Simulation summary

Calculations on AgZn (I4₁/amd, No. 141) with DFT (r2SCAN) yield a distance between the nearest silver and zinc atoms of 2.72 Å.

With DFT (r2SCAN), we obtain for Mo₄MnSi₃ (I4/mcm, No. 140) a maximum sphere-projected spin moment of 2.72 μ_B.

Calculations on Rb6I5Br (C2/m) with r2SCAN+rVV10 yield an electron effective mass for density of states calculations of 0.35 mₑ, a 300 K effective density of conduction-band states NC of 5.1e+18 cm⁻³, an energy of the next conduction band above the lowest one of 1.45 eV, an effective mass of a hole (m*h) of 3.0 mₑ, a density of states effective mass of holes of 5.3 mₑ and a hole effective density of states (Nv) at 300 K of 3e+20 cm⁻³.

With DFT (r2SCAN), we obtain for SrZrPd₆ (P4/mmm, No. 123) a Drude plasma energy ħΩ_p of 3.64 eV, an RMS Fermi velocity of 5.66 ×10⁵ m/s, a figure of merit ρ0λ of 22.5 ×10⁻¹⁶ Ω m², a plasma frequency along the direction where it is lowest of 3.48 eV, a max. plasma freq. of 3.94 eV and a ρλ product along the best axis of 22.2 ×10⁻¹⁶ Ω m².

With DFT (r2SCAN), we obtain for CsCuZnF₆ (P312, No. 149) a distance to the convex hull of 38 meV per atom, an energy of cohesion of 3.59 eV atom⁻¹ and a mass density of 3.99 g/cm3.

Calculations on TiNbSi₂Sb₂ (P4mm, No. 99) with DFT (r2SCAN) yield a resistivity–mean free path product along the worst axis of 53.3 ×10⁻¹⁶ Ω m².

With r2SCAN with spin–orbit coupling, we obtain for HgCd₂O₂Cl₂ (C2/m, No. 12) a valence-band spin-splitting energy of 0.00 meV, a k-linear spin-splitting coefficient of the valence band of 0.00 eV Å, a conduction-band spin splitting Δc of 0.00 meV and a linear spin-splitting coefficient of the conduction band of 0.00 eV Å.

Calculations on CuMg₂TeO₆ (P1, No. 1) with r2SCAN+U yield an absolute value of the spin moment μS at the Cu site (SOC included) of 0.72 μ_B.